{"formula": "LuCu6S8", "sg": "Fm-3m", "xc": "PBEsol", "lowest ω_opt(Γ) (< 0 if imaginary) [1/cm]": 66.16}
{"formula": "Ni3Sn2Bi", "sg": "Cmcm", "xc": "PET-OMat-S (machine-learned potential)", "lowest ω_opt(Γ) (< 0 if imaginary) [1/cm]": 72.73}
{"formula": "ScCu2Zn", "sg": "P4/mmm, no. 123", "xc": "PBEsol", "lowest ω_opt(Γ) (< 0 if imaginary) [1/cm]": 139.1}
{"formula": "Rb2HgSnSe4", "sg": "I-42m, no. 121", "xc": "LDA", "lowest ω_opt(Γ) (< 0 if imaginary) [1/cm]": 39.64}
{"formula": "LiTaSe3", "sg": "Pnma, no. 62", "xc": "MACE-MPA-0+D3(BJ) (machine-learned potential)", "remark": "doubtful: it relaxed to a cell whose proportions differ from the given one's by over 8%", "lowest ω_opt(Γ) (< 0 if imaginary) [1/cm]": -76.31}
{"formula": "NaZn2AlSe4", "sg": "I-42m", "xc": "r²SCAN", "lowest ω_opt(Γ) (< 0 if imaginary) [1/cm]": 61.58}
{"formula": "C8H6Se2", "sg": "P21/c", "case": "at 3 GPa", "xc": "rVV10", "lowest ω_opt(Γ) (< 0 if imaginary) [1/cm]": 46.81}
{"formula": "C6H14P4O4Te2", "sg": "P-1", "xc": "rVV10", "lowest ω_opt(Γ) (< 0 if imaginary) [1/cm]": 27.13}
{"formula": "CsBrF2", "sg": "R-3m, no. 166", "xc": "PBEsol", "lowest ω_opt(Γ) (< 0 if imaginary) [1/cm]": 49.53, "one-third of the trace of the high-frequency dielectric tensor": 2.204, "polarization-averaged long-wavelength refractive index": 1.484, "refractive index difference ne − no": 0.180}
{"formula": "CdAl7", "sg": "Fm-3m, no. 225", "xc": "MACE-MPA-0 (machine-learned potential)", "lowest ω_opt(Γ) (< 0 if imaginary) [1/cm]": 69.37}
{"formula": "rock-salt nickel(II) oxide", "case": "under biaxial strain of +1.6% in the (001) plane, other dimensions fixed", "xc": "rigid-ion Morse (force field)", "remark": "not the ground state", "lowest ω_opt(Γ) (< 0 if imaginary) [1/cm]": 300.1}
{"formula": "Hf4MoCN4", "sg": "I4mm", "xc": "MACE-MPA-0 (machine-learned potential)", "lowest ω_opt(Γ) (< 0 if imaginary) [1/cm]": 73.51}
{"formula": "Sr2Cu2SnGe3", "sg": "Amm2, no. 38", "xc": "PBEsol", "lowest ω_opt(Γ) (< 0 if imaginary) [1/cm]": 58.01}
{"formula": "V5TaSiC3", "sg": "P3m1", "xc": "PET-OMat-S (machine-learned potential)", "lowest ω_opt(Γ) (< 0 if imaginary) [1/cm]": -106.5}
{"formula": "MnRhCoSi", "sg": "F-43m, no. 216", "xc": "PBEsol", "lowest ω_opt(Γ) (< 0 if imaginary) [1/cm]": 225.7}
{"formula": "MgZnMo2O8", "sg": "P2", "xc": "CHGNet 0.3.0 (machine-learned potential)", "lowest ω_opt(Γ) (< 0 if imaginary) [1/cm]": 69.35}
{"formula": "BaRhPb3", "sg": "I4mm, no. 107", "xc": "PET-OMat-S (machine-learned potential)", "lowest ω_opt(Γ) (< 0 if imaginary) [1/cm]": 46.96}
{"formula": "Pb2Cu2ZnO2S2", "sg": "I4/mmm, no. 139", "xc": "MACE-MPA-0 (machine-learned potential)", "lowest ω_opt(Γ) (< 0 if imaginary) [1/cm]": -61.75}
{"formula": "C16H10ZnN4O2", "sg": "P-1, no. 2", "case": "pressure: 2 GPa", "xc": "r2SCAN+D3(BJ)", "lowest ω_opt(Γ) (< 0 if imaginary) [1/cm]": -73.72}
{"formula": "La6GdSe8", "sg": "Fm-3m, no. 225", "xc": "PBEsol", "lowest ω_opt(Γ) (< 0 if imaginary) [1/cm]": 64.59}
{"formula": "Ti2NiSi2", "sg": "P4/mbm, no. 127", "xc": "PBEsol", "lowest ω_opt(Γ) (< 0 if imaginary) [1/cm]": 138.3}
{"formula": "TaW2N3", "sg": "R32, no. 155", "xc": "PET-MAD-S 1.6 (machine-learned potential)", "lowest ω_opt(Γ) (< 0 if imaginary) [1/cm]": 145.3}
{"formula": "CuNb2O6 (copper niobate)", "sg": "C2/m, no. 12", "xc": "PET-OMat-S (machine-learned potential)", "remark": "not the ground state", "lowest ω_opt(Γ) (< 0 if imaginary) [1/cm]": -126.2}
{"formula": "Cd8Ge", "sg": "I4/mmm, no. 139", "xc": "PET-MAD-S 1.6 (machine-learned potential)", "lowest ω_opt(Γ) (< 0 if imaginary) [1/cm]": 22.17}